First-principles data

| crystal | space group | system | theory | remark | result |
|---|---|---|---|---|---|
| Pt2CoAl3 | P4/mmm, #123 | - | WC | - | N(E) within ~0.2 eV of E_F 0.620 states/eV per atom |
| AuAgCu2In2 | P3m1, #156 | - | LDA | - | N(E) within ~0.2 eV of E_F 0.252 states/eV per atom |
| ScTe2 | Immm | - | r2SCAN | - | N(E) within ~0.2 eV of E_F 0.301 states/eV per atom |
| Nb2Co3Al3 | P4mm, #99 | +1.5% [110] uniaxial strain | AM05 | - | N(E) within ~0.2 eV of E_F 0.718 states/eV per atom |
| Ni2AgCu5 | Pmm2, #25 | -2% [100] uniaxial strain | r2SCAN | - | N(E) within ~0.2 eV of E_F 0.481 states/eV per atom; energy relative to the unstrained structure 2.389 meV per atom; axial stress under uniaxial loading (tensile positive) -3.324 GPa |
| Mn2Fe3Ni2 | I4mm | -1% biaxial strain in the (110) plane | PBEsol | doubtful: the cells may be in different spin or electronic states, so their differences needn't come from the stated change | N(E) within ~0.2 eV of E_F 1.137 states/eV per atom; near-E_F spin polarization -19.20 %; maximum site-projected spin moment 2.256 Bohr magnetons; energy relative to the unstrained structure 1.885 meV per atom |
| RbAuF4 | P4/mmm | at 5 GPa | MS0 | - | N(E) within ~0.2 eV of E_F 0.141 states/eV per atom |
| Nb7Pt | I4/mmm, #139 | with the lattice vectors of V7Pt | r2SCAN | - | N(E) within ~0.2 eV of E_F 0.616 states/eV per atom |
| UPtIn | P-62m, #189 | (10-10) biaxial strain, ε = +4.5% | HSE06 | - | N(E) within ~0.2 eV of E_F 0.431 states/eV per atom; near-E_F spin polarization -1.35 %; maximum site-projected spin moment 2.205 Bohr magnetons |
| Hf2SnSe4Te2 | C2/m, #12 | with the lattice vectors of Hf2TiSe4Te2 | r2SCAN+D3(BJ) | - | N(E) within ~0.2 eV of E_F 0.199 states/eV per atom |
| Y2Cu2Se | P-6m2, #187 | - | r2SCAN | - | N(E) within ~0.2 eV of E_F 0.549 states/eV per atom |
| W2NbS5Te | P3m1, #156 | - | SCAN+rVV10 | - | N(E) within ~0.2 eV of E_F 0.309 states/eV per atom |
| Nb4PbC2 | R-3m, #166 | with the lattice vectors of Nb4GaC2 | HSEsol | - | N(E) within ~0.2 eV of E_F 0.454 states/eV per atom |
| SnGe | Amm2, #38 | uniaxial ε_[100] = -1.5%, ε_⊥ = 0 | PBEsol | - | N(E) within ~0.2 eV of E_F 0.380 states/eV per atom; axial stress under uniaxial loading (tensile positive) -2.078 GPa |
| Sc2PtAl4Pb2 | I4/mmm | on the lattice of Sc2PtAl4Ge2 | PBEsol | - | N(E) within ~0.2 eV of E_F 0.302 states/eV per atom |
| Hf3Pd | Pm-3n, #223 | - | PBEsol | - | N(E) within ~0.2 eV of E_F 1.160 states/eV per atom; Voigt–Reuss–Hill shear modulus 37.39 GPa; aggregate Young's modulus Y (VRH) 103.0 GPa; second-order elastic constant C11 233.8 GPa; second-order elastic constant C12 92.40 GPa; second-order elastic constant C44 23.70 GPa |
| Mn2Fe5Co3 | P2/m, #10 | - | r2SCAN | - | N(E) within ~0.2 eV of E_F 0.930 states/eV per atom; near-E_F spin polarization -32.28 %; maximum site-projected spin moment 2.803 Bohr magnetons |
| SnSi8C | R3m, #160 | - | GFN1-xTB (tight binding) | - | N(E) within ~0.2 eV of E_F 0.142 states/eV per atom |
| WV2C | Cmcm, #63 | - | MS-B86bl | - | N(E) within ~0.2 eV of E_F 0.454 states/eV per atom |
| SrAg3Al2 | P6/mmm, #191 | uniaxial ε_[0001] = +3%, ε_⊥ = 0 | AM05 | - | N(E) within ~0.2 eV of E_F 0.456 states/eV per atom; axial stress under uniaxial loading (tensile positive) 3.833 GPa |
| La2Sb2Te3 | R-3m, #166 | - | HSE06 | - | N(E) within ~0.2 eV of E_F 0.685 states/eV per atom |
| TaRu3 | Pm-3m, #221 | - | optB88-vdW | - | N(E) within ~0.2 eV of E_F 1.146 states/eV per atom; average electron speed at the Fermi level 4.788 10⁵ m/s; Voigt–Reuss–Hill shear modulus 129.8 GPa; aggregate Young's modulus Y (VRH) 338.2 GPa; second-order elastic constant C11 397.9 GPa; second-order elastic constant C12 230.5 GPa |
| TiPd2 | I4/mmm | +3% uniaxial strain along [100] | HSE06 | - | N(E) within ~0.2 eV of E_F 0.375 states/eV per atom; average electron speed at the Fermi level 5.071 10⁵ m/s |
| UNiGa5 | P4/mmm | - | r2SCAN | not the ground state | N(E) within ~0.2 eV of E_F 0.549 states/eV per atom; near-E_F spin polarization 21.94 % |
| InGa2 | I4/mmm, #139 | +3% (001) biaxial strain, out-of-plane dimension fixed | PBEsol | - | N(E) within ~0.2 eV of E_F 0.428 states/eV per atom; average electron speed at the Fermi level 13.04 10⁵ m/s |
| NaHg | R-3m, #166 | - | PBEsol | doubtful: it relaxed to a cell whose proportions differ from the given one's by over 8% | N(E) within ~0.2 eV of E_F 0.403 states/eV per atom; average electron speed at the Fermi level 10.11 10⁵ m/s; relative energy vs. the Cmcm polymorph 94.12 meV per atom |
| Ta8Si | I4/mmm | - | HSE06 | - | N(E) within ~0.2 eV of E_F 0.606 states/eV per atom |
| CrRh4NiAl2 | P4/mmm | - | PBEsol | - | N(E) within ~0.2 eV of E_F 1.116 states/eV per atom; near-E_F spin polarization -15.95 %; maximum site-projected spin moment 2.262 Bohr magnetons; magnetocrystalline anisotropy per atom (positive favours an easy axis over an easy plane) -0.001 meV per atom; magnetocrystalline anisotropy constant K (K > 0 for an easy axis) -0.010 MJ/m³; M_orb for the most magnetic atomic species 0.000 Bohr magnetons |
| TiSnPtSe6 | P3m1 | +1% uniaxial strain along [1-100] | r2SCAN+D3(BJ) | - | N(E) within ~0.2 eV of E_F 0.146 states/eV per atom; energy relative to the unstrained structure 0.810 meV per atom; axial stress under uniaxial loading (tensile positive) 1.132 GPa |
| PtTi7 | Fm-3m, #225 | - | AM05 | doubtful: the average over energy may be far from the value at the Fermi level itself, and can even change the other way | N(E) within ~0.2 eV of E_F 1.728 states/eV per atom |
| SmNiSi | I4_1md, #109 | - | r2SCAN | - | N(E) within ~0.2 eV of E_F 1.468 states/eV per atom; near-E_F spin polarization 58.60 %; maximum site-projected spin moment 5.183 Bohr magnetons |
| CuZr2Sb3 | P-4m2 | - | PBEsol | - | N(E) within ~0.2 eV of E_F 0.602 states/eV per atom; Voigt–Reuss–Hill shear modulus 51.35 GPa; aggregate Young's modulus Y (VRH) 132.2 GPa; second-order elastic constant C11 158.2 GPa; second-order elastic constant C12 77.59 GPa; second-order elastic constant C13 72.52 GPa |